Formula & Symmetry & System & Method & Lowest Γ-point phonon frequency excluding acoustic modes (imaginary reported as negative) [cm-1] \\
\hline
MoTe2 & - & sheet, +2.4% uniaxial strain along a shortest lattice vector & Stillinger-Weber (force field) & 116.7 \\
PbSi5Ge6 & Cm & - & MACE-MPA-0 (machine-learned potential) & 49.59 \\
ZnCd2MgSe4 & I-4 & - & PET-OMAD-S+D3(BJ) (machine-learned potential) & 43.95 \\
AlAg & Pmmn & under biaxial strain of +2.4% in the (010) plane, other dimensions fixed & DFT-PBE & 83.25 \\
Al2W2BC & Amm2 & - & PET-MAD-S 1.6 (machine-learned potential) & 58.72 \\
ZrTiO4 & I-4m2 & +1% uniaxial strain along [110], other dimensions held & SevenNet-l3i5 (machine-learned potential) & -183.6 \\
InSb & Pa-3 & - & DFT (r2SCAN) & 36.84 \\
wurtzite CdTe & P63mc & +0.5% uniaxial strain along [1-100] & PET-OMat-S+D3(BJ) (machine-learned potential) & 25.07 \\